Calculated properties

Compound & Symmetry & Theory & Result \\
\hline
Cr$_2$K$_3$NaO$_8$ & C2/c & HSE06 & calculated direct gap E$_g$^dir 4.48 eV \\
AsBi$_3$In$_4$ & P$\bar{4}$3m & PBEsol & density 6.83 g cm⁻³; ΔE vs. competing phases 75 meV atom⁻¹; DOS at E$_F$ 0.06 per eV per atom \\
Li6Ir2Zn & P-3m1 & r²SCAN & formation energy from the elements -0.02 eV atom⁻¹ \\
AuInMg & F$\bar{4}$3m & r²SCAN & net magnetization 0.00 μB/atom \\